DFT results

- r-BN (space group R3m), +1% uniaxial strain along [11-20]: rev-vdW-DF2 energy relative to the unstrained cell 2.247 meV/atom, uniaxial stress, positive in tension 8.180 GPa
- In4N3P (space group Pm): PET-OMat-S (machine-learned potential) volume 18 Å³/atom
- tetragonal O4 Se1 Sr1 (space group I41/amd): vdW-DF-cx (remark: doubtful: it includes the strain energy of another functional's geometry) formation energy -1.8 eV/atom [measured: O4 Se1 Sr1 (P21/c): formation enthalpy -1143 kJ/mol (298 K)]
- orthorhombic C1 Ge1 (space group Ama2): r2SCAN formation energy 0.9 eV/atom